DFT results

PdGeS3 (space group C2/m), S-site Sn by the study of a defect (r2SCAN+rVV10, against HSE06's band edges) => defect's formation energy in mid-gap, under the growth that favours it 2.18 eV
inverse spinel Zn2SnO4 (space group Imma), O interstitial by the study of a defect (r2SCAN, against HSE06's band edges) => defect's formation energy in mid-gap, under the growth that favours it 3.16 eV, interstitial's formation energy in mid-gap, from its element 2.06 eV
monoclinic La2Ti2O7, Ti-site vanadium by the study of a defect (r2SCAN, against HSE06's band edges) => defect's formation energy in mid-gap, under the growth that favours it -0.38 eV
tetragonal AgInS2, Ag-site Pd by the study of a defect (r2SCAN, against HSE06's band edges) => defect's formation energy in mid-gap, under the growth that favours it 1.12 eV